Simulation summary

Within HSE06, Si substituting for Ir in Nb3Ir [Pm-3n] (25% Si) is found to have an electronic density of states near the Fermi level (within about 0.4 eV) of 0.607 states/eV per atom.

Within PBEsol, a neutral Ti vacancy defect (Vac_Ti) (next to 7 Co, 1 Ta and 6 Ti) in Ti6TaCo5 [#71] (24-atom simulation cell) is found to have an average nearest-neighbor outward relaxation at the defect site of -0.008 Å and a largest host-atom relaxation distance of 0.355 Å.

CaAg4ZnGa2 [#166] was studied in PBEsol, where its average volume per atom equals 18.3 A^3/atom.

Within r²SCAN, a Si-for-Ga substitution (Si_Ga) (next to 1 P and 3 Sb) in Ga4Al2P3Sb3 [#6] (site fraction 1/8) is found to have a lattice parameter a of 7.115 Å, a b lattice parameter of 4.126 Å, a c lattice constant of 10.05 Å, an average nearest-neighbor distance at the 4-coordinate dopant site of 2.500 Å and a lattice volume change on a per-atom basis of 0.143 %.

Within vdW-DF2, a neutral Te interstitial in MnTe2 [Cmcm] (24-atom cell, Mn-rich) (remark: doubtful: it includes the strain energy of another functional's geometry) is found to have a defect formation energy of 3.97 eV.

The (001) surface of RhPt8Pd2 [#12] (5.9 Å thick film) was studied in r2SCAN+D3(BJ)-ATM, where its γ_surf equals 2.21 J m⁻².

Within HSE06, P substituting for C in Hf2PbC [P63/mmc] (1 in 8) (remark: doubtful) is found to have an energy of substitution of 0.45 eV.

The (010) surface of Ag2S3 [#43] (12.3 Å thick film) was studied in r²SCAN, where its γ_surf equals 0.20 J m⁻².

A Bi-for-Si substitution (Bi_Si) (site 1 of 2) in silicon dioxide [#72] (site fraction 1/12) was studied in HSE06, where its calculated max. energy gap near E_F equals 3.793 eV, its calculated energy of the lowest unoccupied state relative to the highest occupied state equals 1.908 eV, its total spin moment per cell equals 1 Bohr magnetons and its max. atomic spin moment m_s equals 0.262 Bohr magnetons. Experiment gives undoped SiO2 (phase not stated) a band gap of 9.0 eV (indirect).

Within HLE17, a free-standing 2D crystal of Sb6S4Se2Te3 [#8] (2-layer slab) is found to have a directional harmonic mean hole mass ⟨1/m_h*⟩⁻¹ of 0.864 m₀.

Within HSE06, a (101) film of Pt4AgCu5 (about 8 Å thick ({501} on the underlying tetragonal axes), with Co for the outermost Cu) is found to have a magnetic moment of 0.15 μ_B/atom.

The (100) surface of BaCaZnP2 [Cmc21] (6.3 Å film) was studied in HSE06, where its calculated minimum direct band gap equals 1.284 eV.

The (001) surface of MgLa3Al [#63] (5.4 Å thick film) was studied in PBEsol, where its calculated E_gap equals 0.00 eV.

Within r2SCAN+D3(BJ)+SOC, neutral Mg on the La site (Mg_La) (12-fold site) in MgLa3Ag4 [#123] (32-atom simulation cell) is found to have an electronic density of states near the Fermi level (within about 0.4 eV) of 0.832 states/eV per atom.

Within PBEsol, the (010) surface of Pb3SSeTe [#11] (8.7 Å thick film) is found to have an electron affinity (EA) of 3.80 eV.

Within HSE06, Al substituting for Ga (8-fold site) in CaRhGa3 [I4mm] (1 in 15) is found to have an energy of substitution of -0.18 eV.

Within PBEsol, In2CuAu3Sn3 [P3m1] is found to have an average volume per atom of 22.5 A^3/atom.

Within PBEsol, the (100) surface of MgZnO2 [Pmmn] (6.0 Å film) is found to have an average nearest-neighbor distance ⟨d_NN⟩ of 1.963 Å, a film thickness t from the outermost nuclear positions of 4.663 Å and a shortest nearest-neighbor distance of 1.930 Å.

A neutral Ru vacancy in Y2RuNi [Fm-3m] (32-atom cell, from the pure elements) was studied in SevenNet-l3i5 (machine-learned potential), where its defect formation energy equals 0.90 eV.

Within PBEsol, lead orthogermanate [#26] is found to have an excess enthalpy over a mechanical mixture of P42/mbc Pb3O4 and P42/mbc Ge3O4 of 106.6 meV per atom.

Within PET-OMat-S (machine-learned potential), the (100) surface of Ir4Co5 [#139] (7.7 Å thick film) is found to have a γ_surf of 2.77 J m⁻².

The (0001) surface of V4Mo3 [#166] (6.2 Å thick film) was studied in PBEsol, where its work function equals 3.85 eV.

A free-standing 2D crystal of YFBr2 [#194] (1 layer thick) was studied in rSCAN, where its electron affinity (EA) equals 3.46 eV.

Within r²SCAN, In3GaP2Sb2 [#38] is found to have an average volume per atom of 28.7 A^3/atom.

Within PET-OMat-S (machine-learned potential), VCr7 [#139] is found to have a lowest zone-center optical phonon frequency (negative if imaginary) of 189.9 cm^-1.

Te2As2S [#166] was studied in HSE06+D3, where its lattice parameter a equals 3.871 Å, its c lattice constant equals 28.90 Å, its ρ equals 5.807 g cm⁻³, its average nearest-neighbor distance ⟨d_NN⟩ equals 2.733 Å and its average layer spacing d_avg equals 9.634 Å.

Within PBEsol, a neutral P vacancy (next to 4 Al) in InAl5P6 [C222] (24-atom cell) is found to have a total spin moment per cell of 0.999 Bohr magnetons and a max. atomic spin moment m_s of 0.057 Bohr magnetons.

The (11-20) surface of GaAl3PSb3 [#160] (4.2 Å thick film) was studied in PBEsol, where its electron affinity (EA) equals 3.81 eV.

Within HSEsol, the (10-11) surface of Mg4Pt2Ag [#166] (11.5 Å thick film) (remark: doubtful: it includes the strain energy of another functional's geometry) is found to have a γ_surf of 1.32 J m⁻².

Within HSE06, neutral Si on the Ge site (Si_Ge) (site 1 of 2) in GeSi7 [#160] (Ge-rich environment, 48 atoms per supercell) (remark: doubtful: it includes the strain energy of another functional's geometry) is found to have a defect formation energy of -0.06 eV.

Within r²SCAN, Ti5AlSb2 [#140] is found to have a lattice parameter a of 10.46 Å, a c lattice constant of 5.210 Å, a ρ of 5.944 g cm⁻³, an average nearest-neighbor distance ⟨d_NN⟩ of 2.709 Å and a shortest nearest-neighbor distance of 2.605 Å. As measured, Ti5AlSb2 (I4/mcm) has a = 10.689, c = 5.367 Å (tetragonal).

Within PBEsol, an Au-for-Cu substitution (Au_Cu) in YNi3Cu2 [#191] (site fraction 1/12) is found to have an electronic density of states near the Fermi level (within about 0.4 eV) of 0.800 states/eV per atom.